Task: estimate the r2SCAN+rVV10 result for amorphous H42N27Si20C11 at 2.480 g/cm³ (remark: a learned potential made the glass).
Answer: elastic modulus (E) 165 GPa, CN_avg 3.65, average bond length 1.749 Å, per-atom formation energy -0.520 eV atom⁻¹ and mean normal stress (positive in compression) 9.3 GPa

Task: estimate the r2SCAN+rVV10 result for amorphous C90B10 at 3.100 g/cm³ (remark: a learned potential made the glass).
Answer: elastic modulus (E) 717 GPa, CN_avg 3.85, average bond length 1.551 Å, per-atom formation energy 0.556 eV atom⁻¹ and mean normal stress (positive in compression) 6.6 GPa

Q: What does r2SCAN+rVV10 give for amorphous Ge32S38Te30 (remark: a learned potential made the glass)?
A: The gravimetric density is 4.080 g cm⁻³, the elastic modulus (E) is 22.0 GPa, the CN_avg is 2.66, the average bond length is 2.415 Å and the per-atom formation energy is -0.142 eV atom⁻¹.

Task: estimate the r2SCAN+rVV10 result for amorphous As40Sb25Se35 (remark: a learned potential made the glass).
Answer: gravimetric density 5.069 g cm⁻³, elastic modulus (E) 22.8 GPa, CN_avg 2.69, average bond length 2.576 Å and per-atom formation energy -0.0224 eV atom⁻¹

Q: What does r2SCAN with HSE06's shift give for amorphous Ge50As13Sn6Se31 (remark: a learned potential made the glass; this method failed a lab check: Tauc gap, between like materials)?
A: The calculated Tauc gap energy E_T is 0.303 eV.

Task: estimate the r²SCAN result for amorphous 77.3SiO2-22.7B2O3 (mol%) (remark: a learned potential made the glass).
Answer: low-frequency dielectric constant 3.61

Q: What does r²SCAN give for amorphous 66.7ZrO2-16.7La2O3-16.7Nb2O5 (mol%) (remark: a learned potential made the glass)?
A: The low-frequency dielectric constant is 23.5.

Q: What does r2SCAN with HSE06's shift give for amorphous Si22Sb12Se39Te27 (remark: a learned potential made the glass)?
A: The real part of the refractive index at 1550 nm is 2.852.

Q: What does r2SCAN with HSE06's shift give for amorphous Si50B45P5 oxide (remark: a learned potential made the glass)?
A: The calculated Tauc gap energy E_T is 8.16 eV and the real part of the refractive index at 633 nm is 1.459.

Task: estimate the r2SCAN with HSE06's shift result for amorphous Ge20Te45S35 (remark: a learned potential made the glass).
Answer: real part of the refractive index at 1550 nm 3.290

Task: estimate the r2SCAN with HSE06's shift result for amorphous 62.8HfO2-30.9TiO2-6.4Y2O3 (mol%) (remark: a learned potential made the glass).
Answer: calculated Tauc gap energy E_T 4.32 eV and real part of the refractive index at 633 nm 2.174

Q: What does r2SCAN with HSE06's shift give for amorphous Sb40P9Se51 (remark: a learned potential made the glass; this method failed a lab check: Tauc gap, between like materials)?
A: The calculated Tauc gap energy E_T is 1.15 eV.

Task: estimate the r2SCAN+rVV10 result for amorphous Si0.54B0.35Mg0.11O0.686N0.686 (remark: a learned potential made the glass).
Answer: gravimetric density 2.471 g cm⁻³, elastic modulus (E) 115 GPa, mean coordination of the cations 3.66, average bond length 1.669 Å and per-atom formation energy -1.85 eV atom⁻¹

Q: What does r²SCAN give for amorphous Si57Al30Y13 oxynitride with 50% N (remark: a learned potential made the glass)?
A: The low-frequency dielectric constant is 10.0.

Task: estimate the r2SCAN+rVV10 result for amorphous SiO1.217N0.522 (remark: a learned potential made the glass).
Answer: gravimetric density 2.453 g cm⁻³, elastic modulus (E) 110 GPa, mean coordination of the cations 3.98, average bond length 1.663 Å and per-atom formation energy -2.28 eV atom⁻¹

Q: What does r2SCAN with HSE06's shift give for amorphous 85.7SiO2-14.3La2O3 (mol%) (remark: a learned potential made the glass)?
A: The real part of the refractive index at 633 nm is 1.650.

Task: estimate the r²SCAN result for Cu71Si19Nb10 glass (remark: a learned potential made the glass).
Answer: gravimetric density 7.868 g cm⁻³, average bond length 2.594 Å and per-atom formation energy -0.0382 eV atom⁻¹

Task: estimate the r2SCAN with HSE06's shift result for amorphous Ge36Te50Se14 (remark: a learned potential made the glass; this method failed a lab check: Tauc gap, between like materials).
Answer: calculated Tauc gap energy E_T 0.551 eV

Q: What does r2SCAN with HSE06's shift give for amorphous As40S48Se12 (remark: a learned potential made the glass; this method failed a lab check: Tauc gap, between like materials)?
A: The calculated Tauc gap energy E_T is 1.99 eV.

Task: estimate the r2SCAN with HSE06's shift result for amorphous 33.3Nb2O5-60ZrO2-6.7HfO2 (mol%) (remark: a learned potential made the glass).
Answer: calculated Tauc gap energy E_T 4.36 eV and real part of the refractive index at 633 nm 2.222

Q: What does r2SCAN+rVV10 give for amorphous Sb50Ge17Se33 (remark: a learned potential made the glass)?
A: The gravimetric density is 5.499 g cm⁻³, the elastic modulus (E) is 27.0 GPa, the CN_avg is 2.90, the average bond length is 2.686 Å and the per-atom formation energy is -0.0269 eV atom⁻¹.

Q: What does r²SCAN give for amorphous 89ZrO2-11TiO2 (mol%) (remark: a learned potential made the glass)?
A: The low-frequency dielectric constant is 25.5.

Q: What does r2SCAN with HSE06's shift give for amorphous 50La2O3-26Ta2O5-24Nb2O5 (mol%) (remark: a learned potential made the glass)?
A: The calculated Tauc gap energy E_T is 4.65 eV and the real part of the refractive index at 633 nm is 2.087.

Task: estimate the r2SCAN+rVV10 result for amorphous Ge25Ga15Te33Se27 (remark: a learned potential made the glass).
Answer: gravimetric density 5.071 g cm⁻³, elastic modulus (E) 25.8 GPa, CN_avg 2.93, average bond length 2.574 Å and per-atom formation energy -0.198 eV atom⁻¹